DFT results

At the r2SCAN level, BaCuTe2 [P21/c] shows a V/N of 30.2 Å³/atom.
At the r2SCAN level, hexagonal GaN2Ti3 [No. 194] (wavelength: 633, thickness: 10) shows a colour coordinate b* of 2, a chroma √(a*² + b*²) of 4, a solar absorptance αs (flat surface) of 39 %, a T_vis (daylight, 10 nm thick film) of 23 %, a bandwidth of hyperbolic dispersion of 0.00 eV and a 633 nm reflectivity contrast between light polarizations of 0 points.
According to Meep, on r2SCAN, orthorhombic CSc [No. 62] has a dense-line contrast of the mask of 97.0 % and a mask-induced best-focus difference between two pitches of 5.6 nm.
At the r2SCAN level, T2-phase B2GeTa5 shows a principal plasma energy ratio ħω_p,mid/ħω_p,max of 1, a solar absorptance αs (flat surface) of 46 %, a T_vis (daylight, 10 nm thick film) of 23.8 %, a plasmonic figure of merit −ε′/ε″ at 555 nm of 0.00, a reflectance (555 nm) of 49 % and a 555 nm reflectivity contrast between light polarizations of 6 points.